formula, symmetry, case, method, remark, result
BaPt3, R-3m, -4.5% uniaxial strain along [11-20], DFT (PBEsol), without LO-TO splitting, highest zone-center phonon 206 cm-1
hexagonal LaCu2Al intermetallic, "P6_3/mmc, #194", -, PET-OMat-S (machine-learned potential), -, elastic constant C44 22.31 GPa; Poisson's ratio (Hill average) 0.318; longitudinal speed of sound in a polycrystal 4.209 km/s; transverse speed of sound in a polycrystal 2.174 km/s; elastic Debye temperature 267.9 K